Computed values

crystal  space group  method  result  measured
ReCoP  Pnma  r²SCAN+rVV10  net magnetization 0.3 μB/atom  -
orthorhombic Mg₂TiO₄ (magnesium orthotitanate)  Imma, No. 74  DD-r²SCANH  theoretical band gap Eg 6.4 eV  -
tetragonal Sc-Pt-In compound Sc₂Pt₂In  P4/mbm, No. 127  DFT (PBE)  formation energy -1.0 eV atom⁻¹  -
cubic tungsten carbide  -  DFT (r2SCAN)  density ρ 15.64 g/cm^3; atomization energy per atom 7.48 eV atom⁻¹; D(EF) 0.50 per eV per atom  WC (P-6m2): cohesive energy = 376 kcal/mol; WC (hexagonal, P-6m2): density = 15.5 g/cm³
perovskite bismuth indate  Pna2₁, No. 33  DFT (r2SCAN)  formation energy -1.5 eV atom⁻¹  -
tetragonal rubidium manganese chromium fluoride (RbMnCrF₆)  P4₂/mmc, No. 131  DFT (PBE)  formation energy -2.6 eV atom⁻¹  -
rhombohedral Mg₃TeO₆ (magnesium orthotellurate)  R3, No. 146  DFT (r2SCAN)  cell volume per atom 11 Å³ per atom  -
trigonal GdIBr  P3̄m1, No. 164  r²SCAN+rVV10  cell volume per atom 33 Å³ per atom  -